Computed values

amorphous InGaZnO4 quenched at 3 K/ps, Zn atom (bonded to 4 O; 3.35 Å from the defect) at an O vacancy holding one H (charge +1; as H on metal; the missing O was bonded to 2 In and 1 Zn; nearest metals Zn at 2.1 Å, In at 2.1 Å, In at 2.1 Å, Ga at 3.0 Å and Zn at 3.5 Å)
functional: LAK on r2SCAN geometries
remark: such values missed their lab check; a learned potential made the glass
quadrupole coupling C_Q of ⁶⁷Zn: -23.1 MHz

amorphous multicomponent oxide with In, Ga and Zn cations in a mole ratio of 4:2:3, Zn atom (bonded to 4 O; 2.77 Å from the defect) at an O vacancy holding two H (charge +2; as one H on metal and a hydroxyl; the missing O was bonded to 3 In; nearest metals In at 2.1 Å, In at 2.5 Å, Zn at 2.8 Å, In at 2.9 Å and Zn at 3.4 Å)
functional: HSE06 on r2SCAN geometries
remark: such values missed their lab check; a learned potential made the glass
quadrupole coupling C_Q of ⁶⁷Zn: 30.1 MHz

amorphous multicomponent oxide with In, Ga and Zn cations in a mole ratio of 1:3:6, Zn atom (bonded to 4 O; to 5 O without the defect; 2.91 Å from the defect) at an O vacancy (charge 0; the missing O was bonded to 1 Ga and 3 Zn; nearest metals Zn at 1.4 Å, Zn at 1.6 Å, Zn at 2.0 Å, Ga at 2.5 Å and Zn at 2.9 Å)
functional: LAK on r2SCAN geometries
remark: such values missed their lab check; a learned potential made the glass
quadrupole coupling C_Q of ⁶⁷Zn: 43.5 MHz

amorphous indium-zinc oxide (1:3 In:Zn), Zn atom (bonded to 3 O at 1.87 to 1.91 Å), non-defective cell, melt-quench realization 3
functional: r2SCAN with semicore states
remark: such values missed their lab check; a learned potential made the glass
quadrupole coupling C_Q of ⁶⁷Zn: 52.1 MHz

amorphous multicomponent oxide with In, Ga and Zn cations in a mole ratio of 1:3:2, Zn atom (bonded to 4 O; 3.51 Å from the defect) at an O vacancy holding one H (charge +1; as H on metal; the missing O was bonded to 3 Ga; nearest metals Ga at 1.7 Å, Ga at 2.0 Å, Ga at 2.2 Å, Ga at 3.5 Å and Ga at 3.5 Å)
functional: LAK on r2SCAN geometries
remark: such values missed their lab check; a learned potential made the glass
quadrupole coupling C_Q of ⁶⁷Zn: 25.5 MHz

amorphous multicomponent oxide with In, Ga and Zn cations in a mole ratio of 5:1:6, Zn atom (bonded to 4 O; 3.62 Å from the defect) at interstitial H (charge +1; as a hydroxyl; nearest metals Zn at 2.5 Å, Zn at 2.6 Å, In at 2.6 Å, In at 2.6 Å and In at 2.8 Å)
functional: r2SCAN
remark: such values missed their lab check; a learned potential made the glass
quadrupole coupling C_Q of ⁶⁷Zn: 19.4 MHz
field-gradient asymmetry η: 0.45

amorphous gallium-zinc oxide (1:1 Ga:Zn), Zn atom (bonded to 4 O; 3.14 Å from the defect) at interstitial H (charge -1; as a hydroxyl; nearest metals Ga at 2.4 Å, Zn at 2.4 Å, Zn at 2.7 Å, Zn at 3.1 Å and Zn at 3.2 Å)
functional: HSE06 on r2SCAN geometries
remark: such values missed their lab check; a learned potential made the glass; metals trap two of the electrons, and in HSE06 such forms are almost never as stable as charge +1; includes a lasting rearrangement of the glass
quadrupole coupling C_Q of ⁶⁷Zn: -18.4 MHz

amorphous In-Ga-Zn oxide (In:Ga:Zn = 1:2:1), Zn atom (bonded to 4 O; 2.46 Å from the defect) at an O vacancy holding two H (charge +2; as one H on metal and a hydroxyl; the missing O was bonded to 1 In, 2 Ga and 1 Zn; nearest metals Zn at 1.8 Å, In at 2.0 Å, Ga at 2.4 Å, Ga at 2.8 Å and Ga at 3.2 Å)
functional: HSE06 on r2SCAN geometries
remark: such values missed their lab check; a learned potential made the glass; includes a lasting rearrangement of the glass; the sign means little, as η is near 1
quadrupole coupling C_Q of ⁶⁷Zn: 12.7 MHz